Crystal; Symmetry; Case; observed; Method; Remark; Result
orthorhombic Sr₂ZrRuO₆; Pmna, No. 53; -; -; SevenNet-l3i5 (machine-learned potential); -; volume 13.5 Å³ per atom
orthorhombic MoPN₃; Amm2, No. 38; -; -; PBEsol; -; "density 4.245 g/cm³; mean distance to the nearest neighbour 1.707 Å; lattice constant a 2.746 Å; lattice constant b 5.319 Å; lattice constant c 9.049 Å; mean distance from the Mo site to its 5 nearest neighbours 2.006 Å"
trigonal WNbAl₁₀; P312, No. 149; -; -; PET-OMat-S (machine-learned potential); -; bulk modulus 110 GPa
CrPdOSe; Pm; -; -; PBEsol; -; "density of states within about 0.4 eV of the Fermi level 0.609 states/eV per atom; largest spin moment on one atom 1.877 μB"
AuO2; Fmmm; -3% biaxial strain in the (001) plane; -; LAK; -; "density of states within about 0.2 eV of the Fermi level 0.761 states/eV per atom; mean Fermi velocity 2.485 10⁵ m/s"
α-CdSO₄; Pmn2₁, No. 31; -; formation enthalpy -933.4 kJ/mol (single crystal, 298 K); PW91; doubtful: it includes the strain energy of another functional's geometry; formation energy -1.42 eV per atom
trigonal In₃GaSe₄; P3m1, No. 156; -2% equibiaxial strain in (0001); -; PBE+D3(BJ); -; "lattice constant a 3.875 Å; lattice constant c 16.75 Å; density 5.566 g/cm³; mean distance to the nearest neighbour 2.595 Å; shortest distance from In to its first shell of neighbours 2.614 Å; longest distance from In to its first shell of neighbours 2.774 Å"
trigonal InGaAlN₃; P3m1, No. 156; -; -; r2SCAN; doubtful: it includes the strain energy of another functional's geometry; formation energy -0.69 eV per atom
GeSi4; R-3m; -; -; PW91; -; computed smallest direct gap 1.276 eV
cubic Ba₂AgO₆I; Fm-3m, No. 225; external pressure of 3 GPa; -; PBEsol; -; computed band gap 0.00 eV
orthorhombic BAlAsSb; Pmm2, No. 25; -; -; PBEsol; without LO-TO splitting; highest zone-center phonon 562 cm⁻¹
tetragonal Pr₃LaCo₈P₈; P4/mmm, No. 123; -; -; PBE; -; formation energy -0.99 eV per atom